Simulation summary

r2SCAN meta-GGA gives the (121) surface of Ho2AlSi2 [Immm] a surface formation energy of 1.25 J/m^2.
r2SCAN+rVV10 predicts that orthorhombic Mn2GeSe4 [Pnma] has a shear modulus of 25 GPa and a Young modulus of 65 GPa.
r2SCAN+rVV10, against HSE06's band edges gives a substitutional P impurity at the Te site in zinc blende MgTe an acceptor ionization energy ΔE_A from the valence band edge of 0.98 eV and a min(E_T − E_V, E_C − E_T) for the deepest defect level of 0.98 eV.
r2SCAN+rVV10 predicts that tetragonal HfIn(100) surface [P4/mmm] has a surface formation energy of 1.79 J/m^2.
the study of a defect (r2SCAN+rVV10, against HSE06's band edges) gives a H interstitial in alpha-As4S4 a defect formation energy E_f (E_F at midgap, most favorable chemical potentials) of 1.33 eV.
the study of doping limits (r2SCAN+rVV10, against HSE06's band edges) predicts that PbBi2Te4 [R-3m] has an upper limit of the Fermi level under n-type doping, measured down from the CBM of 0.25 eV and a p-type doping limit relative to the valence band maximum of 0.15 eV.
HSE06 hybrid DFT gives hexagonal Cs3Zr2I9 [P6_3/mmc] a calculated minimum direct energy gap of 1.35 eV and a calculated band gap in the presence of spin-orbit coupling of 1.13 eV.
r2SCAN meta-GGA predicts that hexagonal PrPdPb(10-11) surface [P-62m] has a surface formation energy of 1.01 J/m^2.
r2SCAN+rVV10 predicts that maricite NaFePO4 has an incompressibility of 100 GPa.
r2SCAN meta-GGA predicts that hexagonal CaPt6Ga4 [P-6m2] has a total magnetic moment per atom of 0.00 Bohr magnetons per atom.
HSE06+D3 predicts that monoclinic LuSb15Br48 [Cm] has an average volume per atom of 31.4 Å³/atom.
r2SCAN meta-GGA predicts that orthorhombic Sc12Co5In [Immm] has a density ρ of 4.49 g/cm^3, an E_compound − E_competing phases of 6 meV atom⁻¹, a cohesive energy per atom of 4.37 eV atom⁻¹ and a DOS(E_F) of 0.60 per eV per atom.
DFT (PBEsol) predicts that the (061) surface of La2MgCo2 [Cmmm] has a surface formation energy of 0.85 J/m^2.
r2SCAN meta-GGA predicts that SbSiTe3 [R-3] has a density ρ of 5.18 g/cm^3, an E_compound − E_competing phases of -19 meV atom⁻¹ and a cohesive energy per atom of 2.95 eV atom⁻¹.
RPBE gives the (110) surface of Cd2InBi5 [Cm] (remark: perhaps lowered by a distortion) a surface formation energy of 0.17 J/m^2.
r2SCAN meta-GGA gives rhombohedral Ba12MgAu7(01-12) surface [R-3] a surface formation energy of 0.42 J/m^2.
r2SCAN+rVV10 predicts that rhombohedral CdZnTeSe [R3m] has a density ρ of 5.65 g/cm^3, an E_compound − E_competing phases of 32 meV atom⁻¹ and a cohesive energy per atom of 2.70 eV atom⁻¹.
HSE06 hybrid DFT gives B [Pnnm] a ΔH_f of 0.03 eV atom⁻¹. When B (amorphous) is measured, the formation enthalpy is 0.9 kcal/mol (298 K, relative to crystalline beta boron).
DFT-LDA predicts that Hf3Ni4Ge4 [Immm] has an incompressibility of 189 GPa.
r2SCAN meta-GGA predicts that copper dissolved at low concentration in orthorhombic Ta3GaC [Cmcm] has a ΔH_sol(Cu) of 0.59 eV, an enthalpy of solution of Cu at saturation of 0.65 eV, a Cu impurity relaxation volume Ω_rel of -1.9 Å3 and a heat of solution at saturation minus that from the element of 0.06 eV.
r2SCAN meta-GGA gives Sr2CrNbO6 [Fm-3m] an average volume per atom of 12.2 Å³/atom.
r2SCAN meta-GGA gives L12-ordered Cu3Ag an average volume per atom of 12.9 Å³/atom.
band alignment (HSE06, as a correction to r2SCAN+rVV10) predicts that the (100) surface of CdIn2S4 [Fd-3m] (remark: about 0.3 eV more on a face of like energy) has an E_v(InP) − E_v (HSE06, lowest-energy facet) of 1.17 eV.
r2SCAN meta-GGA predicts that Hf2Al [I4/mcm] has an E_surf for the lowest-energy termination of the most easily formed face of 1.92 J/m^2.